{"formula": "Rb2TeO4", "sg": "I-42m", "xc": "DFT (PBEsol)", "energy of formation [eV per atom]": -1.41}
{"formula": "rhombohedral ordered HgS0.375Se0.625", "sg": "R3m", "xc": "DFT (PBEsol)", "energy of formation [eV per atom]": -0.20}
{"formula": "hexagonal TaIrGe", "sg": "P-62m", "xc": "DFT-LDA", "energy of formation [eV per atom]": -0.39}
{"formula": "tetragonal YAlO2S", "sg": "P4mm", "xc": "RPA@r2SCAN", "energy of formation [eV per atom]": -3.16}
{"formula": "orthorhombic Mn4Fe3Ni", "sg": "Fmm2", "xc": "r2SCAN meta-GGA", "energy of formation [eV per atom]": 0.50}
{"formula": "CsCl-type CaO", "xc": "DFT (PBEsol)", "energy of formation [eV per atom]": -2.58, "lab value": "CaO (Fm-3m): formation enthalpy = -635.09 kJ/mol"}
{"formula": "orthorhombic ordered Hf0.25Zr0.75", "sg": "Pmm2", "xc": "DFT-LDA", "remark": "doubtful: it includes the strain energy of another functional's geometry", "energy of formation [eV per atom]": 0.01}
{"formula": "rhombohedral BTeF", "sg": "R3m", "xc": "PET-MAD-S 1.6+D3(BJ) (machine-learned potential)", "energy of formation [eV per atom]": -1.14}
{"formula": "orthorhombic Ba3SSe2", "sg": "Immm", "xc": "DFT (PBEsol)", "energy of formation [eV per atom]": -2.09}
{"formula": "orthorhombic NiCu2Al3", "sg": "Cmmm", "xc": "SCAN", "remark": "doubtful: it includes the strain energy of another functional's geometry", "energy of formation [eV per atom]": -0.48}
{"formula": "trigonal Ba3Au2Zn2As4", "sg": "P-3m1", "xc": "TPSS", "remark": "doubtful: it includes the strain energy of another functional's geometry", "energy of formation [eV per atom]": -0.79}
{"formula": "orthorhombic Pt3PdSi2", "sg": "C222", "xc": "r2SCAN meta-GGA", "energy of formation [eV per atom]": -0.74}
{"formula": "ScVO4", "sg": "P2/c", "xc": "TPSS", "remark": "doubtful: it includes the strain energy of another functional's geometry", "energy of formation [eV per atom]": -2.83}
{"formula": "AlB2-type ZrB2", "sg": "P6/mmm", "xc": "SCAN", "energy of formation [eV per atom]": -1.05, "lab value": "formation enthalpy = -326.6 kJ/mol (hexagonal, 298 K)"}
{"formula": "orthorhombic Ta6MoRh", "sg": "Cmmm", "xc": "optPBE-vdW", "energy of formation [eV per atom]": -0.18}
{"formula": "Al5As2Sb3", "sg": "I-4m2", "xc": "DFT (PBEsol)", "energy of formation [eV per atom]": -0.21}